Calculated properties

crystal & system & method & remark & E_max of the proposed path vs. gas-phase reactant [eV] \\
\hline
bond-breaking step HCOOH* → COOH* + H* on iodine-precovered molybdenum (321), 5.4 I nm⁻² & surface cell area 1.11 nm² & rev-vdW-DF2 & this method missed its lab check on clean surfaces' barriers; the layer rearranges into a higher form than its reference, and a lower one may exist; any barrier to entering the layer is left out; no saddle, as the path falls straight to the products & -0.29 \\
reaction Cl2* → 2 Cl* on Si-terminated NiSi2(111) & - & r2SCAN+rVV10//rev-vdW-DF2 & the same calculation in rev-vdW-DF2 missed its lab check; no saddle, as the path falls straight to the products; a reactant or product has no intact minimum & -0.26 \\
reaction Si3H8* → SiH3SiH2* + SiH3* on Si-terminated CoSi2(111) precovered with 6.3 CH2CHCH2 per nm² & surface cell area 1.12 nm² & RPBE//rev-vdW-DF2 & the surface itself rearranges; the search may have missed a lower arrangement of the layer; no saddle, and the path may rise further & 3.08 \\